Computed values

With detailed balance with unit sticking on optB88-vdW//rev-vdW-DF2, we obtain for Mo(111) slab with adsorbed atomic Cl (remark: the same calculation in rev-vdW-DF2 missed its lab check on binding energies) a log10 of the desorption rate constant in s⁻¹ (200 °C) of -32.3, a log10 of the desorption rate constant in s⁻¹ (300 °C) of -24.3 and a log10 of the desorption rate constant in s⁻¹ (400 °C) of -18.6.
Calculations on atomic I adsorbed on Si-terminated hexagonal MoSi2(10-11) with detailed balance with unit sticking on optB88-vdW//rev-vdW-DF2 (remark: the same calculation in rev-vdW-DF2 missed its lab check on binding energies; the surface itself rearranges) yield a log10 of the desorption rate constant in s⁻¹ (200 °C) of -13.8, a log10 of the desorption rate constant in s⁻¹ (300 °C) of -8.9 and a log10 of the desorption rate constant in s⁻¹ (400 °C) of -5.5.
Calculations on Ru(C2H5)Cp(CO)2 adsorbed on Ru(10-15) with detailed balance with unit sticking on optB88-vdW//rev-vdW-DF2 (remark: the same calculation in rev-vdW-DF2 missed its lab check on binding energies) yield a log10 of the desorption rate constant in s⁻¹ (200 °C) of -16.5, a log10 of the desorption rate constant in s⁻¹ (300 °C) of -10.2 and a log10 of the desorption rate constant in s⁻¹ (400 °C) of -5.8.
With detailed balance with unit sticking on RPBE//rev-vdW-DF2, we obtain for N2 adsorbed on Ir(211) (remark: the same calculation in rev-vdW-DF2 missed its lab check on binding energies) a log10 of the desorption rate constant in s⁻¹ (200 °C) of 9.3, a log10 of the desorption rate constant in s⁻¹ (300 °C) of 10.2 and a log10 of the desorption rate constant in s⁻¹ (400 °C) of 10.9.